{"compound": "Rb2ZrTe3", "space_group": "P21/c, no. 14", "method": "HSE06", "theoretical band-gap energy [eV]": 0.85}
{"compound": "Sr5Bi3", "space_group": "P63/mcm", "system": "(0001) surface", "method": "r²SCAN", "work function [eV]": 1.97}
{"compound": "V3W2O12", "space_group": "Pbcn, no. 60", "method": "r²SCAN", "total magnetic moment per atom [μB per atom]": 0.18}
{"compound": "Si2BP", "space_group": "I-42d, no. 122", "method": "r²SCAN+rVV10", "atomic volume [Å3/atom]": 15.1}